Simulation summary

Task: estimate the r²SCAN result for vacancy-compensated Co-doped ZrO2 in the antipolar Pbca structure, 3.12% Co on cation sites, 1.56% V_O on O sites (fully relaxed, single Zr31CoO63 SQS) (remark: not checked against measurements).
Answer: pseudocubic lattice parameter, shortest axis 5.042 Å, intermediate-length cell edge in the pseudocubic setting 5.107 Å and longest pseudocubic lattice parameter 5.262 Å

Q: What does LDA give for polar Pca2₁ orthorhombic HfO2 (epitaxial constraint: polar phase (111), biaxial strain +1%, orientation chosen by lowest energy for this phase) (remark: not checked against measurements)?
A: The pseudocubic lattice parameter, shortest axis is 4.997 Å, the intermediate-length cell edge in the pseudocubic setting is 5.013 Å and the longest pseudocubic lattice parameter is 5.206 Å.

Task: estimate the r2SCAN+rVV10 result for P21/c ZrO2 with 6.25% of the cations replaced by Ti (-2% biaxial strain relative to the polar phase's (111) plane, lowest-energy orientation for this phase, one Zr30Ti2O64 SQS cell) (remark: not checked against measurements; the monoclinic phase is strongly distorted).
Answer: pseudocubic lattice parameter, shortest axis 5.051 Å, intermediate-length cell edge in the pseudocubic setting 5.151 Å and longest pseudocubic lattice parameter 5.354 Å

Task: estimate the GGA-PBEsol result for the P21/c monoclinic phase of HfO2 with Y dopants at 6.25% of cation sites and charge-neutralizing O vacancies at 1.56% of sites (fully relaxed, single Hf30Y2O63 SQS).
Answer: pseudocubic lattice parameter, shortest axis 5.117 Å, intermediate-length cell edge in the pseudocubic setting 5.193 Å and longest pseudocubic lattice parameter 5.285 Å

Task: estimate the GGA-PBEsol result for monoclinic (P21/c) ZrO2 with Al on 12.5% of the cation sites and compensating vacancies on 3.12% of the O sites (stress-free, one quasi-random Zr28Al4O62 cell) (remark: not checked against measurements).
Answer: pseudocubic lattice parameter, shortest axis 5.066 Å, intermediate-length cell edge in the pseudocubic setting 5.175 Å and longest pseudocubic lattice parameter 5.254 Å

Q: What does r2SCAN+rVV10 give for tetragonal Hf0.5Zr0.5O2 (P42/nmc) with cation sites 12.5% occupied by Mo and 6.25% vacant as charge compensation (fully relaxed, single Zr14Hf12Mo4O64 SQS) (remark: not checked against measurements; the tetragonal cell is distorted, and is tetragonal only on average)?
A: The pseudocubic lattice parameter, shortest axis is 5.064 Å, the intermediate-length cell edge in the pseudocubic setting is 5.072 Å and the longest pseudocubic lattice parameter is 5.254 Å.

Q: What does LDA give for antipolar Pbca Hf0.5Zr0.5O2 co-doped with 6.25% Y and 6.25% Sc on the cation sublattice and charge-compensated by 3.12% vacancies on the O sublattice (fully relaxed, single Hf14Zr14Y2Sc2O62 SQS) (remark: not checked against measurements)?
A: The pseudocubic lattice parameter, shortest axis is 5.008 Å, the intermediate-length cell edge in the pseudocubic setting is 5.045 Å and the longest pseudocubic lattice parameter is 5.174 Å.

Q: What does r2SCAN+rVV10 give for dual cation-doped m-Hf0.5Zr0.5O2 (P21/c) with Al on 6.25% and Y on 6.25% of cation sites and charge-compensating vacancies on 3.12% of O sites (fully relaxed, single Hf14Zr14Al2Y2O62 SQS) (remark: not checked against measurements)?
A: The pseudocubic lattice parameter, shortest axis is 5.141 Å, the intermediate-length cell edge in the pseudocubic setting is 5.186 Å and the longest pseudocubic lattice parameter is 5.277 Å.

Task: estimate the r²SCAN result for titanium-doped HfO2 in the polar Pca2_1 phase, Ti on 6.25% of cation sites (-1% biaxial strain relative to the polar phase's (111) plane, lowest-energy orientation for this phase, one Hf30Ti2O64 SQS cell) (remark: not checked against measurements).
Answer: pseudocubic lattice parameter, shortest axis 4.991 Å, intermediate-length cell edge in the pseudocubic setting 5.027 Å and longest pseudocubic lattice parameter 5.216 Å

Task: estimate the GGA-PBEsol result for polar orthorhombic Hf0.5Zr0.5O2 (space group 29) with cation-site Ca at 3.12% and compensating O vacancies on 1.56% of the O sublattice (-3% biaxial strain relative to the polar phase's (001) plane, lowest-energy orientation for this phase, one Zr16Hf15CaO63 SQS cell) (remark: not checked against measurements).
Answer: pseudocubic lattice parameter, shortest axis 4.888 Å, intermediate-length cell edge in the pseudocubic setting 5.088 Å and longest pseudocubic lattice parameter 5.307 Å

Q: What does r²SCAN give for AFE Pbca HfO2 containing substitutional N (6.25% of anion sites) and compensating O vacancies (3.12% of O sites) (Hf32O58N4 cell at its equilibrium lattice parameters) (remark: not checked against measurements)?
A: The pseudocubic lattice parameter, shortest axis is 5.023 Å, the intermediate-length cell edge in the pseudocubic setting is 5.087 Å and the longest pseudocubic lattice parameter is 5.207 Å.

Q: What does GGA-PBEsol give for the P21/c monoclinic phase of HfO2 with Ni dopants at 3.12% of cation sites and charge-neutralizing O vacancies at 1.56% of sites (fully relaxed, single Hf31NiO63 SQS) (remark: not checked against measurements)?
A: The pseudocubic lattice parameter, shortest axis is 5.097 Å, the intermediate-length cell edge in the pseudocubic setting is 5.167 Å and the longest pseudocubic lattice parameter is 5.272 Å.

Task: estimate the r²SCAN result for tetragonal (P42/nmc) HfO2 with Zr on 50% of the cation sites (stress-free, one quasi-random Hf16Zr16O64 cell).
Answer: pseudocubic lattice parameter, shortest axis 5.075 Å, intermediate-length cell edge in the pseudocubic setting 5.075 Å and longest pseudocubic lattice parameter 5.213 Å

Task: estimate the HSE06 result for dual cation-doped m-Hf0.5Zr0.5O2 (P21/c) with Ga on 6.25% and Sc on 6.25% of cation sites and charge-compensating vacancies on 3.12% of O sites (fully relaxed, single Hf14Zr14Ga2Sc2O62 SQS) (remark: not checked against measurements).
Answer: pseudocubic lattice parameter, shortest axis 5.124 Å, intermediate-length cell edge in the pseudocubic setting 5.157 Å and longest pseudocubic lattice parameter 5.303 Å

Task: estimate the LDA result for t-phase ZrO2 (space group P42/nmc) with 9.38 cation% Ge (fully relaxed, single Zr29Ge3O64 SQS) (remark: not checked against measurements).
Answer: pseudocubic lattice parameter, shortest axis 5.007 Å, intermediate-length cell edge in the pseudocubic setting 5.064 Å and longest pseudocubic lattice parameter 5.065 Å

Q: What does r²SCAN give for 6.25 cat.% Al-doped HfO2 in the m-phase (P21/c) with 1.56% of its O sites vacant for charge balance and the dopants progressively filling adjoining cation layers perpendicular to the b direction of the ferroelectric cell (Hf30Al2O63 cell at its equilibrium lattice parameters) (remark: not checked against measurements)?
A: The pseudocubic lattice parameter, shortest axis is 5.101 Å, the intermediate-length cell edge in the pseudocubic setting is 5.153 Å and the longest pseudocubic lattice parameter is 5.303 Å.

Q: What does GGA-PBEsol give for monoclinic (P21/c) HfO2 with Pb on 9.38% of the cation sites and compensating vacancies on 4.69% of the O sites (stress-free, one quasi-random Hf29Pb3O61 cell) (remark: not checked against measurements)?
A: The pseudocubic lattice parameter, shortest axis is 5.067 Å, the intermediate-length cell edge in the pseudocubic setting is 5.221 Å and the longest pseudocubic lattice parameter is 5.289 Å.

Task: estimate the GGA-PBEsol result for the P21/c monoclinic phase of Hf0.5Zr0.5O2 with La dopants at 6.25% of cation sites and charge-neutralizing O vacancies at 1.56% of sites (+2% biaxial strain relative to the polar phase's (001) plane, lowest-energy orientation for this phase, one Hf15Zr15La2O63 SQS cell) (remark: not checked against measurements).
Answer: pseudocubic lattice parameter, shortest axis 5.161 Å, intermediate-length cell edge in the pseudocubic setting 5.161 Å and longest pseudocubic lattice parameter 5.377 Å

Q: What does r2SCAN+rVV10 give for tetragonal P42/nmc ZrO2 with Ba substituting 3.12% of the cation sites and charge-compensating vacancies on 1.56% of the O sites (+1% biaxial strain relative to the polar phase's (111) plane, lowest-energy orientation for this phase, one Zr31BaO63 SQS cell) (remark: not checked against measurements; the tetragonal cell is distorted, and is tetragonal only on average)?
A: The pseudocubic lattice parameter, shortest axis is 5.120 Å, the intermediate-length cell edge in the pseudocubic setting is 5.139 Å and the longest pseudocubic lattice parameter is 5.215 Å.

Q: What does GGA-PBEsol give for the P21/c monoclinic phase of ZrO2 with Be dopants at 3.12% of cation sites and charge-neutralizing O vacancies at 1.56% of sites (fully relaxed, single Zr31BeO63 SQS) (remark: not checked against measurements)?
A: The pseudocubic lattice parameter, shortest axis is 5.122 Å, the intermediate-length cell edge in the pseudocubic setting is 5.200 Å and the longest pseudocubic lattice parameter is 5.305 Å.

Task: estimate the r²SCAN result for polar orthorhombic (Pca21) ZrO2 with Sc on 6.25% of the cation sites and compensating vacancies on 1.56% of the O sites (clamped to the polar phase's (001) plane at -1% biaxial strain, in its own lowest orientation, one quasi-random Zr30Sc2O63 cell) (remark: not checked against measurements).
Answer: pseudocubic lattice parameter, shortest axis 5.020 Å, intermediate-length cell edge in the pseudocubic setting 5.139 Å and longest pseudocubic lattice parameter 5.223 Å

Task: estimate the r2SCAN+rVV10 result for tetragonal P42/nmc Hf0.5Zr0.5O2 with In substituting 18.8% of the cation sites and charge-compensating vacancies on 4.69% of the O sites (fully relaxed, single Hf13Zr13In6O61 SQS) (remark: not checked against measurements; the tetragonal cell is distorted, and is tetragonal only on average; nearer to cubic than to tetragonal).
Answer: pseudocubic lattice parameter, shortest axis 5.103 Å, intermediate-length cell edge in the pseudocubic setting 5.103 Å and longest pseudocubic lattice parameter 5.122 Å

Q: What does r2SCAN+rVV10 give for dual cation-doped m-ZrO2 (P21/c) with Al on 6.25% and Y on 6.25% of cation sites and charge-compensating vacancies on 3.12% of O sites (fully relaxed, single Zr28Al2Y2O62 SQS) (remark: not checked against measurements)?
A: The pseudocubic lattice parameter, shortest axis is 5.163 Å, the intermediate-length cell edge in the pseudocubic setting is 5.200 Å and the longest pseudocubic lattice parameter is 5.303 Å.

Task: estimate the GGA-PBEsol result for dual cation-doped m-Hf0.5Zr0.5O2 (P21/c) with Al on 6.25% and Sc on 6.25% of cation sites and charge-compensating vacancies on 3.12% of O sites (fully relaxed, single Hf14Zr14Al2Sc2O62 SQS) (remark: not checked against measurements).
Answer: pseudocubic lattice parameter, shortest axis 5.086 Å, intermediate-length cell edge in the pseudocubic setting 5.158 Å and longest pseudocubic lattice parameter 5.261 Å

Q: What does r2SCAN+rVV10 give for gadolinium–silicon co-doped tetragonal HfO2 (P42/nmc), on 6.25% and 3.12% of cation sites respectively, with 1.56% of O sites vacant as compensation (fully relaxed, single Hf29Gd2SiO63 SQS) (remark: not checked against measurements; the tetragonal cell is distorted, and is tetragonal only on average)?
A: The pseudocubic lattice parameter, shortest axis is 5.075 Å, the intermediate-length cell edge in the pseudocubic setting is 5.108 Å and the longest pseudocubic lattice parameter is 5.162 Å.

Q: What does r2SCAN+rVV10 give for tetragonal (P42/nmc) HfO2 with Y on 6.25% of the cation sites and compensating vacancies on 1.56% of the O sites (clamped to the polar phase's (111) plane at +3% biaxial strain, in its own lowest orientation, one quasi-random Hf30Y2O63 cell) (remark: not checked against measurements; the tetragonal cell is distorted, and is tetragonal only on average)?
A: The pseudocubic lattice parameter, shortest axis is 5.115 Å, the intermediate-length cell edge in the pseudocubic setting is 5.119 Å and the longest pseudocubic lattice parameter is 5.230 Å.

Task: estimate the r2SCAN+rVV10 result for the P21/c monoclinic phase of Hf0.25Zr0.75O2 with Gd dopants at 12.5% of cation sites and charge-neutralizing O vacancies at 3.12% of sites (fully relaxed, single Zr21Hf7Gd4O62 SQS) (remark: not checked against measurements).
Answer: pseudocubic lattice parameter, shortest axis 5.175 Å, intermediate-length cell edge in the pseudocubic setting 5.239 Å and longest pseudocubic lattice parameter 5.324 Å

Task: estimate the r²SCAN result for the P21/c monoclinic phase of HfO2 with Ba dopants at 3.12% of cation sites and charge-neutralizing O vacancies at 1.56% of sites (+3% biaxial strain relative to the polar phase's (001) plane, lowest-energy orientation for this phase, one Hf31BaO63 SQS cell) (remark: not checked against measurements).
Answer: pseudocubic lattice parameter, shortest axis 5.103 Å, intermediate-length cell edge in the pseudocubic setting 5.184 Å and longest pseudocubic lattice parameter 5.427 Å

Task: estimate the r²SCAN result for polar Pca2₁ orthorhombic Hf0.5Zr0.5O2 (+1% biaxial strain relative to the polar phase's (001) plane, lowest-energy orientation for this phase, one Hf16Zr16O64 SQS cell) (remark: not checked against measurements).
Answer: pseudocubic lattice parameter, shortest axis 5.026 Å, intermediate-length cell edge in the pseudocubic setting 5.101 Å and longest pseudocubic lattice parameter 5.319 Å

Task: estimate the r²SCAN result for (Gd, Nb):Hf0.5Zr0.5O2, antipolar orthorhombic Pbca, Gd/(all cations) = 12.5%, Nb/(all cations) = 12.5% (fully relaxed, single Hf12Zr12Gd4Nb4O64 SQS) (remark: not checked against measurements).
Answer: pseudocubic lattice parameter, shortest axis 5.054 Å, intermediate-length cell edge in the pseudocubic setting 5.114 Å and longest pseudocubic lattice parameter 5.268 Å

Task: estimate the GGA-PBEsol result for the P21/c monoclinic phase of Hf0.5Zr0.5O2 with Ca dopants at 6.25% of cation sites and charge-neutralizing O vacancies at 3.12% of sites (-2% biaxial strain relative to the polar phase's (001) plane, lowest-energy orientation for this phase, one Hf15Zr15Ca2O62 SQS cell) (remark: not checked against measurements).
Answer: pseudocubic lattice parameter, shortest axis 4.939 Å, intermediate-length cell edge in the pseudocubic setting 5.144 Å and longest pseudocubic lattice parameter 5.376 Å

Task: estimate the r²SCAN result for gadolinium–cerium co-doped tetragonal HfO2 (P42/nmc), on 6.25% and 3.12% of cation sites respectively, with 1.56% of O sites vacant as compensation (fully relaxed, single Hf29Gd2CeO63 SQS) (remark: not checked against measurements; the tetragonal cell has distorted in this method).
Answer: pseudocubic lattice parameter, shortest axis 5.115 Å, intermediate-length cell edge in the pseudocubic setting 5.115 Å and longest pseudocubic lattice parameter 5.204 Å